Sn$_{0.75}$Zn$_{0.14}$In$_{0.11}$O$_{1.805}$ glass / r²SCAN+rVV10 (remark: a learned potential made the glass; this method failed its lab check; its conductivities tend to be low) / AF thermal conductivity at 600 K 0.949 W/m·K
Ta$_{0.58}$Pb$_{0.36}$Nb$_{0.06}$O$_{1.96}$ glass / r²SCAN+rVV10 (remark: a learned potential made the glass; this method failed its lab check; its conductivities tend to be low) / AF thermal conductivity at 100 K 0.281 W/m·K / AF thermal conductivity at 150 K 0.370 W/m·K / AF thermal conductivity at 200 K 0.435 W/m·K / AF thermal conductivity at 250 K 0.483 W/m·K / AF thermal conductivity at 400 K 0.563 W/m·K / AF thermal conductivity at 500 K 0.589 W/m·K